At the r2SCAN meta-GGA level, Cu migration by the interstitial mechanism in Y2O3 (Ia-3) (bixbyite, charge +1) (remark: The test that the top is a first-order saddle didn't settle) shows a migration energy (Em) for three-dimensional transport of 0.83 eV. According to HSE06 hybrid DFT, the (110) face of LaAuSe2 (Pbcm, no. 57) (2 Se termination above LaSe, from the bulk band edges) has a CBM depth below vacuum of 3.68 eV. At the HSE06 hybrid DFT level, an Al(Sn) center in Janus SnSeS shows a (+/0) charge transition level above the VBM of 0.50 eV, a (+/0) charge transition level below the CBM of 1.12 eV, a (0/-) charge transition level above the VBM of 0.54 eV and a (0/-) charge transition level below the CBM of 1.09 eV. At the r2SCAN meta-GGA level, the (001) surface of La2Ni5C3 (P4/mbm) (ending in La2Ni over Ni4C3) shows a work function of 3.20 eV. At the r2SCAN meta-GGA level, a statistically disordered mixed crystal of ZrxHf1−xO2 (x = 0.625) (P2_1/c, no. 14) shows an enthalpy of mixing of 0.5 meV per atom, a regular-solution interaction parameter of 0.006 eV per shared site, a crystal density of 7.38 g/cm^3 and a relative volume deviation from Vegard's law of 0.0 %. According to r2SCAN+rVV10 with HSE06 band edges, C on P's site in wurtzite InP (P63mc) (in the growth that favours it most) has a formation energy with the Fermi level at midgap of 2.34 eV. According to HSE06 hybrid DFT, the (0001) face of PbZrO3 (R-3, no. 148) (Pb termination above 3 O, from the bulk band edges) has a CBM depth below vacuum of 1.26 eV. According to r2SCAN+rVV10, the (01-2) face of C18H10CuN4O4 (P-1, no. 2) (H (out of OH2) termination above H, C, OH (out of OH2) and NH) has an outward displacement of the outermost H atoms relative to the slab centre of 0.03 angstrom. At the r2SCAN meta-GGA level, the (110) face of Ba2Pt3O8 (C2/m, no. 12) (O termination above O and Ba) shows an E_surf of 0.91 J m⁻². According to r2SCAN+rVV10 with HSE06 band edges, a V(Ga) center in HgGa4As4Se (R3m, no. 160) (site 3a at 0 0 0.19, in the growth that favours it most) has an energy of formation for net charge +1 with the electron chemical potential at the VBM of 2.49 eV, an energy of formation for net charge 0 with the electron chemical potential at the VBM of 3.17 eV, an energy of formation for net charge -2 with the electron chemical potential at the VBM of 3.56 eV and an energy of formation for net charge -3 with the electron chemical potential at the VBM of 4.11 eV. According to r2SCAN meta-GGA, the (210) face of cubic RbCdF3 (half a plane of RbF termination above CdF2) has an E_surf of 0.59 J m⁻². According to r2SCAN meta-GGA, the (101) face of SrCr2As2 (I4/mmm, no. 139) (As termination above Cr) has a half the trace of the surface stress tensor (tensile positive) of 0.3 N/m. According to r2SCAN+rVV10, the (001) face of ordered Hg0.5Zn0.5Te (P-4m2, no. 115) (half a plane of Hg termination above Te) has an E_surf of 0.31 J m⁻². According to r2SCAN+rVV10 with HSE06 band edges, a V(Sn) center in Ba3Sn2P4 (P2_1/c, no. 14) (site 4e at 0.35 0.62 0.41) (remark: further charges may be stable) has a (2+/0) charge transition level above the VBM of 1.00 eV, a (2+/0) charge transition level below the CBM of 0.35 eV, a (0/2-) charge transition level above the VBM of 1.02 eV, a (0/2-) charge transition level below the CBM of 0.32 eV, a (2-/3-) charge transition level above the VBM of 1.04 eV and a (2-/3-) charge transition level below the CBM of 0.31 eV. According to r2SCAN+rVV10, LaSAt (R-3m) has an exfoliation energy normalised by in-plane area of 12.7 meV/Å^2, an exfoliation energy per atom of 41 meV per atom and a monolayer E_vac − E_VBM of 6.40 eV. At the r2SCAN with HSE06 band edges level, Mg on Zr's site in HfZrO4 (P21) (remark: further charges may be stable) shows a (0/2-) charge transition level above the VBM of 1.24 eV and a (0/2-) charge transition level below the CBM of 4.46 eV.